Calculated properties

We ran GGA-PBE on LaCo2Ni2B4 (space group P-4) and found that its shear modulus μ is 67.9 GPa and its Young's modulus (Y) is 182 GPa.

We ran r²SCAN on Sc6ZnGa (space group Amm2) and found that its largest atom-resolved magnetic moment is 0.35 μ_B, its saturation magnetic polarisation Js is 0.25 T, its absolute DOS spin polarization at EF is 51 % and its ferromagnetic stabilization energy relative to the lowest competing magnetic order is 13 meV per magnetic atom.

When Mn2AlReO6 (space group P2_1/c) is calculated with r²SCAN, the mean atomic volume is 9.9 Å³/atom.

When Na2CaGd2O5 (space group Cmcm) is calculated with GGA-PBE, the mass density is 5.54 g/cm^3, the E_compound − E_competing phases is 16 meV atom⁻¹ and the E_coh is 5.45 eV atom⁻¹.

When BaTm2NiO5 (space group Immm) is calculated with GGA-PBE, the bulk modulus B0 is 139 GPa.

We ran HSEsol on B3 calcium telluride and found that its total magnetic moment per atom is 0.00 μB per atom.

When Cs2NaLaP2 (space group P-4m2) is calculated with HSE06 with spin-orbit coupling, the calculated band gap is 2.17 eV.

We ran r2SCAN+rVV10 on BaFeSi (space group P4/nmm) (NM calculation) and found that its mass density is 4.55 g/cm^3, its E_coh is 4.15 eV atom⁻¹ and its DOS(EF) is 0.757 per eV per atom.

When RuMo2Se4 (space group P-1) is calculated with r²SCAN, the mass density is 6.64 g/cm^3, the E_compound − E_competing phases is -33 meV atom⁻¹ and the E_coh is 4.63 eV atom⁻¹.

When V3Mo2B6 (space group Cmmm) is calculated with r²SCAN, the enthalpy of formation is -0.73 eV atom⁻¹.

We ran r2SCAN+U on Na7Ni3O10 (space group C2/m) and found that its mass density is 4.06 g/cm^3, its E_compound − E_competing phases is 82 meV atom⁻¹ and its DOS(EF) is 0.05 per eV per atom.

We ran r2SCAN+U on Li2CoTiO4 (space group P2/c) and found that its total magnetic moment per atom is 0.00 μB per atom.

We ran r²SCAN on ScTiSi (space group P4/nmm) and found that its mass density is 3.68 g/cm^3, its E_compound − E_competing phases is -21 meV atom⁻¹, its E_coh is 5.20 eV atom⁻¹ and its DOS(EF) is 0.60 per eV per atom.

When MnO(OH)·2H2O (space group P2_1) is calculated with r2SCAN+rVV10, the mean atomic volume is 7.2 Å³/atom.

We ran r²SCAN on Li3V5O8 (space group R-3m) and found that its enthalpy of formation is -2.50 eV atom⁻¹.

When MgS2O7 (magnesium pyrosulfate) (space group P2_1) is calculated with r²SCAN, the enthalpy of formation is -1.79 eV atom⁻¹.